1. Si0.5Ge0.5(100)-2×1 with 1 ML of Cl (one on every dimer atom), C atom (in C5H5; bonded to 2 C, and to Si of the surface) of reacted MgCp2 (turned into C10H10ClMg (with Cl from the slab, on Cl and Si)), coverage 0.82 per nm²: PBEsol ΔSCF on r2SCAN+rVV10 geometries (remark: not checked against measurements; one random arrangement of the alloy; other products may be lower; less sure, as electrons probably drifted into a level that the hole pulls down) C 1s CLS (zero at C attached to H, 2 C and Mg in gas-phase Mg(Cp)2) -0.73 eV
2. O(2×1)/Mo(110) with threefold-hollow adsorption at θ_O = 0.5, C atom (in C12H27HfO3; bonded to 3 H and C; one of 9 alike) of reacted Hf(OtBu)4 (split into C12H27HfO3 (on O) and C4H9O (on Mo)), coverage 0.55 per nm²: r2SCAN ΔSCF on r2SCAN+rVV10 geometries (remark: not checked against measurements; other products may be lower) core-level C 1s binding-energy shift (relative to C bonded to 3 H and C in gaseous Hf(OtBu)4, after adding the adsorbate-free surface's work function) -0.35 eV, initial-state part of the C 1s shift (relative to C bonded to 3 H and C in gaseous Hf(OtBu)4, after adding the adsorbate-free surface's work function) 0.90 eV, final-state (screening) part of the C 1s shift (relative to C bonded to 3 H and C in gaseous Hf(OtBu)4, after adding the adsorbate-free surface's work function) -1.25 eV
3. hydroxylated (-111) surface of monoclinic ZrO2 with 4.5 bridging OH groups per nm², C atom (in C7H10NZr; bonded to 3 H and N) of the adsorbed product of the step O-Zr(C5H5)(NMe2)2* → O-Zr(C5H5)(NMeCH2)* + HNMe2 (earlier: ZrCp(NMe2)3 binds at O-H and loses NMe2 as HNMe2), coverage 0.75 per nm²: PBEsol ΔSCF on r2SCAN+rVV10 geometries (remark: not checked against measurements; the product may have lower forms) carbon 1s binding energy minus that of carbon bonded to 3 hydrogen atoms and one nitrogen atom in gaseous ZrCp(NMe2)3 -0.76 eV
4. hydroxylated monoclinic HfO2(-111), with 2.3 terminal OH, 2.3 bridging OH and 2.3 H2O per nm², C atom (in C4F5; bonded to C and F, and to O of the surface) of reacted hexafluorobutadiene (split into F (on Hf) and C4F5 (on O)), coverage 0.76 per nm²: PBEsol ΔSCF on r2SCAN+rVV10 geometries (remark: not checked against measurements; other products may be lower) ΔEB(C 1s) relative to C coordinated by 2 F and one C in C4F6 gas -2.92 eV
5. amorphous SiO2 with 4.1 OH per nm², C atom (in a molecule with no bond to the surface; bonded to H, 2 C and Ru; C-C 1.42 Å, C-Ru 2.22 Å; one of 6 alike) of intact adsorbed (benzene)(1,3-cyclohexadiene)ruthenium, coverage 0.69 per nm²: PBEsol ΔSCF on r2SCAN+rVV10 geometries (remark: not checked against measurements; one small patch, and a learned potential made the glass; the surface is metastable, as it has a lower form) core-level C 1s binding-energy shift (relative to C bonded to H, 2 C and Ru in gaseous Ru(C6H6)(chd), a mean over 6 such atoms) -0.22 eV
6. nitrided 4H-SiC(11-20)/SiO2 stack, C atom (bonded to 1 H at 1.11 Å and 3 Si at 1.92 to 1.93 Å; bonded to the added H; 2.3 Å into the 4H-SiC from the interface) at interstitial H (charge +1; 3.3 Å into the 4H-SiC from the interface) in a stack: r2SCAN ΔSCF on HSE06 geometries (remark: atoms' shifts narrowly missed their lab check; one small model of the interface) C 1s XPS chemical shift from the mean binding energy in the defect-free 4H-SiC interior 1.69 eV
7. pristine cobalt (0001) substrate, C atom (in C2H5; bonded to 3 H and C, and to Co of the surface) of the adsorbed product of the step ZnEt* → Zn* + Et* (earlier: ZnEt2 dissociates at its bond to Et), coverage 1.19 per nm²: r2SCAN ΔSCF on r2SCAN+rVV10 geometries (remark: not checked against measurements; the product may have lower forms) ΔBE (C 1s, adsorbate-free surface WF added) vs. C bonded to 3 H and C in DEZn gas -0.56 eV, initial-state part of the C 1s shift (relative to C bonded to 3 H and C in gaseous ZnEt2, after adding the adsorbate-free surface's work function) 2.19 eV, final-state (screening) part of the C 1s shift (relative to C bonded to 3 H and C in gaseous ZnEt2, after adding the adsorbate-free surface's work function) -2.75 eV
8. bare anatase-phase TiO2 (101) substrate, C atom (bonded to H and 2 C, and to Ti of the surface) of intact adsorbed pyrrole, coverage 0.86 per nm²: HSE06 ΔSCF on r2SCAN+rVV10 geometries (remark: not checked against measurements) core-level C 1s binding-energy shift (relative to C bonded to H and 2 C in gaseous pyrrole) -0.31 eV
9. clean (100) surface of germanium with p(2×2) ordering of buckled dimers, C atom (in C2H6N; bonded to 3 H and N; one of 2 alike) of the adsorbed product of the step Ti(NMe2)4 → Ti(NMe2)3* + NMe2*, coverage 0.78 per nm²: r2SCAN ΔSCF on r2SCAN+rVV10 geometries (remark: not checked against measurements; the product may have lower forms) shift of the C 1s binding energy relative to C bonded to 3 H and N in gaseous Ti(NMe2)4, mean over 8 alike atoms -0.84 eV, initial-state part of the C 1s shift (relative to C bonded to 3 H and N in gaseous Ti(NMe2)4, a mean over 8 such atoms) 0.85 eV, final-state (screening) part of the C 1s shift (relative to C bonded to 3 H and N in gaseous Ti(NMe2)4, a mean over 8 such atoms) -1.69 eV
10. bare Ir(111), C atom (bonded to 2 H, N and C; one of 4 alike) of intact adsorbed SiH2(NEt2)2, coverage 0.63 per nm²: r2SCAN ΔSCF on r2SCAN+rVV10 geometries (remark: not checked against measurements; at best metastable, as a reacted form is lower) core-level C 1s binding-energy shift (relative to C bonded to 2 H, N and C in gaseous SiH2(NEt2)2, after adding the adsorbate-free surface's work function) -0.68 eV, initial-state part of the C 1s shift (relative to C bonded to 2 H, N and C in gaseous SiH2(NEt2)2, after adding the adsorbate-free surface's work function) 1.59 eV, final-state (screening) part of the C 1s shift (relative to C bonded to 2 H, N and C in gaseous SiH2(NEt2)2, after adding the adsorbate-free surface's work function) -2.27 eV
11. bare Ru(0001), C atom (in C14H17Ru; bonded to H, 2 C and Ru, and to 2 Ru of the surface) of the adsorbed product of the step Ru(EtCp)2 → C14H17Ru* + H* (Ru(EtCp)2 dissociates at a C-H bond of an ethyl's CH3), coverage 0.99 per nm²: PBEsol ΔSCF on r2SCAN+rVV10 geometries (remark: not checked against measurements; the product may have lower forms) core-level C 1s binding-energy shift (relative to C bonded to H, 2 C and Ru in gaseous Ru(EtCp)2, the lower in binding energy of 2 such, after adding the adsorbate-free surface's work function) 0.76 eV
12. pristine rhenium (0001) substrate, C atom (in C3H9Si; bonded to 3 H and Si, and to Re of the surface) of the adsorbed product of the step SiMe3(NMe2) → SiMe3* + NMe2*, coverage 0.95 per nm²: PBEsol ΔSCF on r2SCAN+rVV10 geometries (remark: not checked against measurements; the product may have lower forms) core-level C 1s binding-energy shift (relative to C bonded to 3 H and Si in gaseous SiMe3(NMe2), after adding the adsorbate-free surface's work function) -0.90 eV
13. pristine copper (111) substrate, C atom (in C2H5; bonded to 3 H and C; one of 2 alike) of the adsorbed product of the step ZnEt* → Zn* + Et* (earlier: ZnEt2 dissociates at its bond to Et), coverage 1.14 per nm²: PBEsol ΔSCF on r2SCAN+rVV10 geometries (remark: not checked against measurements; the product may have lower forms) ΔBE (C 1s, adsorbate-free surface WF added) vs. C bonded to 3 H and C in DEZn gas -1.12 eV
14. bare cubic TaN(100), distorted, C atom (bonded to H, O and 2 C) of intact adsorbed AlMe2(OiPr), coverage 0.65 per nm²: RPBE ΔSCF on r2SCAN+rVV10 geometries (remark: not checked against measurements; the thin slab distorts; the surface is metastable, as it has a lower form; the slab is probably too thin, so it may be 0.4 eV off; the hole is probably overscreened in this small cell) core-level C 1s binding-energy shift (relative to C bonded to H, O and 2 C in gaseous AlMe2(OiPr), after adding the adsorbate-free surface's work function) -1.28 eV
15. hydroxylated wurtzite ZnO(0001), with 5.6 bridging OH per nm², C atom (in C2H6InO; bonded to 2 H, C and In) of the adsorbed product of the step O-InEt2* + H2O → O-InEt(OH)* + C2H6 (earlier: InEt3 binds at O-H and loses Et as C2H6), coverage 0.92 per nm²: PBEsol ΔSCF on r2SCAN+rVV10 geometries (remark: not checked against measurements; the slab has an unscreened polarization field; the product may have lower forms) core-level C 1s binding-energy shift (relative to C bonded to 2 H, C and In in gaseous InEt3) -1.55 eV
16. pristine rhodium (111) substrate, C atom (in C8H13Pt; bonded to 3 H and Pt; C-Pt 2.02 Å) of the adsorbed product of the step Pt(MeCp)Me3 → Pt(MeCp)Me2* + Me*, coverage 1.01 per nm²: RPBE ΔSCF on r2SCAN+rVV10 geometries (remark: not checked against measurements; the product may have lower forms) C 1s BE shift (adsorbate-free surface WF added, ref. C bonded to 3 H and Pt in MeCpPtMe3 gas) -1.00 eV